formula	system	theory	remark	energy cost of dividing into two surface-bound clusters with 4 and 2 atoms [eV]
cluster of 6 rhodium atoms on hydroxylated monoclinic HfO2(-111) with terminal and bridging OH densities of 2.3 and 2.3 per nm²	lowest-lying isomer found, unreacted with the support	HSE06+D3(BJ)//r²SCAN+rVV10	the same calculation in r2SCAN+rVV10 missed its lab check; rests on an intact structure that is metastable against reacting with the surface	1.66
6-atom Ru nanocluster on β-Si3N4(10-10) whose surface holds 4.5 NH2 and 4.5 NH per nm²	lowest-lying isomer found, unreacted with the support	GGA-PBEsol	the same calculation in r2SCAN+rVV10 missed its lab check; rests on an intact structure that is metastable against reacting with the surface; the flat form isn't level	5.20
a 6-atom Pd cluster on monolayer 1T-HfS2	lowest form found, unreacted with the surface	HSE06+D3(BJ)//r²SCAN+rVV10	the same calculation in r2SCAN+rVV10 missed its lab check; a larger cell may hold a lower, longer shape; rests on an intact structure that is metastable against reacting with the surface	-0.05